First-principles data

With GGA-PBE, we obtain for a 2D form of CaCdCl₄ (-3% in-plane uniaxial strain perpendicular to the shortest lattice vector) a lowest optical phonon at the zone centre (negative if imaginary) of 52.71 cm⁻¹.

Calculations on monoclinic NbReSi₄ [C2/m, No. 12] with PET-OMAD-S (machine-learned potential) yield a lowest optical phonon at the zone centre (negative if imaginary) of 144.5 cm⁻¹.

With SevenNet-l3i5 (machine-learned potential), we obtain for cubic Zn₄Te₃Se [Pm3̄m, No. 221] a lowest optical phonon at the zone centre (negative if imaginary) of -91.13 cm⁻¹.

With GGA-PBE, we obtain for hexagonal Tl [P6₃/mmc, No. 194] ((0001) in-plane biaxial strain of +1%) (remark: doubtful: the k-mesh, or the interpolation on it, may be too coarse) a lowest optical phonon at the zone centre (negative if imaginary) of 31.11 cm⁻¹.